DFT results

ordered Cs1.5K0.5TaCl6 (P-4m2) by PBE → alloy formation enthalpy from the Fm-3m parent compounds Cs2TaCl6 and K2TaCl6 2.846 meV atom⁻¹